Computed values

DFT-r2SCAN run on AmO2 [I4_1/amd, #141] finished: largest atomic spin magnetic moment = 5.370 μ_B, energy relative to the fluorite phase = 223.6 meV atom⁻¹
DFT-r2SCAN run on InMnVF6 [P312, #149], under uniaxial strain of -3.6% in the [11-20] direction finished: length of lattice vector a = 5.552 Å, c-axis lattice parameter = 5.777 Å, ρ_calc = 3.720 g/cc, mean nearest-neighbour (NN) spacing = 2.050 Å, smallest first-neighbour distance of vanadium = 1.928 Å, largest V–ligand distance in the first coordination shell = 1.979 Å